1. MoMnF5 (C2/c), neutral Mn vacancy, 28-atom cell, from the pure elements: DFT-PBEsol (remark: doubtful) formation energy E_f 0.44 eV
2. Zr3PdCu2Al3 (P31m), neutral Cu-on-Al antisite, 27-atom cell, from the pure elements: rVV10 (remark: doubtful: it includes the strain energy of another functional's geometry) formation energy E_f 1.08 eV
3. CdIn2SeTe3 (P1), neutral In-on-Se antisite, 35-atom cell, from the pure elements: DFT-r2SCAN formation energy E_f 2.53 eV
4. ScInAl (P-6m2), neutral In-on-Al antisite, 36-atom cell, from the pure elements: DFT-r2SCAN formation energy E_f 0.18 eV
5. Mg3Y (Pm-3m), neutral Y vacancy defect, 32-atom cell, Y-rich: LAK (remark: doubtful: it includes the strain energy of another functional's geometry) formation energy E_f 2.12 eV
6. Ba2Rh (P-3m1), neutral Rh vacancy, 27-atom cell, Ba-rich: PET-OMat-S (machine-learned potential) formation energy E_f -0.73 eV
7. Mn4SnO8 (C2/m), neutral O vacancy (site 2 of 3), 26-atom cell, from the pure elements: LAK (remark: not the ground state; doubtful: it includes the strain energy of another functional's geometry) formation energy E_f 3.87 eV
8. K3ScV2O8 (P-3m1), neutral O vacancy (2-fold site), 42-atom cell, from the pure elements: r2SCAN+rVV10 formation energy E_f 5.40 eV
9. MoCuAl2 (P4/mmm), neutral Cu vacancy, 32-atom cell, from the pure elements: DFT-r2SCAN formation energy E_f 1.40 eV
10. Hf3S2SeTe3, neutral Se vacancy defect in a sheet, 36-atom cell, from the pure elements: DFT-PBEsol formation energy E_f 3.66 eV
11. GaAl6PAs6 (R3m), neutral Al interstitial, 42-atom cell, from the pure elements: DFT-r2SCAN formation energy E_f 3.34 eV
12. In2SnBr2I2 (P-1), neutral Br interstitial, 35-atom cell, from the pure elements: DFT (LDA) (remark: doubtful: it includes the strain energy of another functional's geometry) formation energy E_f -0.73 eV
13. Ag6Cu5Al (Amm2), neutral Cu vacancy defect (next to 4 Ag, 2 Al and 6 Cu), 36-atom cell, from the pure elements: PET-MAD-S 1.6 (machine-learned potential) formation energy E_f 0.78 eV
14. Ba2GaAsO (P-1), neutral As vacancy defect, 30-atom cell, from the pure elements: vdW-DF2 (remark: doubtful: it includes the strain energy of another functional's geometry) formation energy E_f 2.80 eV
15. Lu2AlNbO7 (Cm), neutral O vacancy defect (site 2 of 5), 33-atom cell, from the pure elements: DFT-PBEsol formation energy E_f 6.35 eV
16. AgIn4AlSe8 (P-42m), neutral H interstitial, 28-atom cell, from the pure elements: DFT (LDA) (remark: doubtful: it includes the strain energy of another functional's geometry) formation energy E_f 0.56 eV
17. CoAl2 (P4/mmm), neutral N interstitial, 24-atom cell, Al-rich: DFT-r2SCAN formation energy E_f -0.24 eV
18. Sc3Ni4P4 (C2/m), neutral P vacancy defect (6-fold site), 33-atom cell, from the pure elements: MACE-MPA-0 (machine-learned potential) formation energy E_f 2.97 eV
19. Ti3SnC (Cmcm), neutral Sn vacancy defect, 30-atom cell, from the pure elements: DFT-r2SCAN formation energy E_f 3.13 eV
20. MoCoPt14 (P4/mmm), neutral Co-on-Pt antisite (site 1 of 5), 32-atom cell, from the pure elements: DFT-PBEsol formation energy E_f -0.07 eV
21. GaAlS3 (R32), neutral Al-on-Ga antisite, 40-atom cell, from the pure elements: DFT-PBEsol formation energy E_f -1.34 eV
22. Sr2Au4ZnSi3 (P-4m2), neutral Si-on-Au antisite (site 1 of 3), 30-atom cell, from the pure elements: DFT-HSE06 (remark: doubtful: it includes the strain energy of another functional's geometry) formation energy E_f 0.70 eV
23. Ta4WC2N3 (P3m1), neutral N-on-C antisite (next to 6 Ta), 40-atom cell, from the pure elements: r2SCAN+SOC formation energy E_f -2.02 eV
24. TiPt3S3Se5 (Cm), neutral Se vacancy (site 5 of 5), 24-atom cell, from the pure elements: HSE06+D3(BJ) (remark: doubtful: it includes the strain energy of another functional's geometry) formation energy E_f 2.39 eV
25. Ga3Al5As8 (Pm), neutral Al vacancy (site 3 of 5), 32-atom cell, from the pure elements: DFT-r2SCAN formation energy E_f 4.38 eV
26. Fr2KAgF6 (Fm-3m), neutral Li interstitial, 30-atom cell, from the pure elements: DFT-r2SCAN formation energy E_f -4.08 eV
27. NaInSb (P1), neutral Na interstitial, 36-atom cell, from the pure elements: PET-MAD-S 1.6 (machine-learned potential) (remark: doubtful) formation energy E_f -0.59 eV
28. Ti5Ge2Sb (I4/mcm), neutral Ge-on-Ti antisite (11-fold site), 32-atom cell, from the pure elements: r2SCAN+D3(BJ)-ATM formation energy E_f 1.94 eV
29. CsRbAuP (Amm2), neutral Au vacancy defect, 32-atom cell, from the pure elements: DFT (LDA) (remark: doubtful: it includes the strain energy of another functional's geometry) formation energy E_f 1.82 eV
30. Sn6GeO8 (P6_3mc), neutral Ge interstitial, 30-atom cell, from the pure elements: DFT-PBEsol formation energy E_f 2.34 eV
31. Zr3TiTe8 (C2/m), neutral Te vacancy defect (site 3 of 4), 24-atom cell, from the pure elements: optB88-vdW (remark: doubtful: it includes the strain energy of another functional's geometry) formation energy E_f 3.09 eV
32. Pd6ZnBi (P4/mmm), neutral Zn-on-Bi antisite, 32-atom cell, from the pure elements: r2SCAN+SOC (remark: doubtful: it includes the strain energy of another functional's geometry) formation energy E_f -0.03 eV